Q: What does PBE give for a (010)-oriented film of Y3Sc2InN6 (~7 Å slab cut parallel to the {110} planes of the tetragonal parent structure)?
A: The lattice parameter a is 4.728 Å, the b-axis length is 4.758 Å, the average distance from each atom to its closest neighbor is 2.310 Å and the vertical distance between the top and bottom atoms is 4.815 Å.

Q: What does LDA give for a two-dimensional crystal of SnGeSe2 in Pmc21 (3L) (remark: doubtful)?
A: The ionisation energy is 5.05 eV.